{"compound": "dissociative electron attachment to gas-phase MoO2I2 yielding I⁻ and MoO2I", "method": "CCSD(T)//ωB97X-D3(BJ)", "remark": "not checked against measurements; some of this molecule's thresholds have a large triples correction", "thermochemical threshold energy at 0 K [eV]": -0.07}
{"compound": "gas-phase dissociative ionization e⁻ + Ir(acac)(CO) → Ir(acac)⁺ + CO + 2 e⁻", "system": "acac: acetylacetonato", "method": "r²SCAN-D4//ωB97X-D3(BJ)", "remark": "not checked against measurements", "thermochemical threshold energy at 0 K [eV]": 10.29}
{"compound": "non-crystalline In-Ga oxide of metal composition In:Ga = 1:2", "system": "O atom (bonded to 3 Ga at 1.81 to 1.93 Å), defect-free, quenched sample 2", "method": "r²SCAN with semicore states", "remark": "such values missed their lab check; a learned potential made the glass", "quadrupole coupling C_Q of ¹⁷O [MHz]": 5.21}
{"compound": "amorphous silicon oxycarbide with 9% C and no H (modelled as Si42C10O64)", "system": "one HCl molecule, at one cell's bottleneck, in a ring of 10 Si, 1 C and 9 O atoms, centred 2.32 Å from the nearest atom of the undisturbed glass, closest contact H to O 1.65 Å", "method": "r²SCAN+rVV10", "remark": "the glass is a bond-switching model; for the intact gas, which may also react with the glass; the top is approximate, as no saddle converged", "length of the hop over the barrier [Å]": 4.9, "largest net move of an atom of the glass in the hop over the barrier [Å]": 0.3, "barrier of that single hop from its shallower side (at coarser settings) [eV]": 0.87, "barrier of that single hop from its deeper side (at coarser settings) [eV]": 1.00}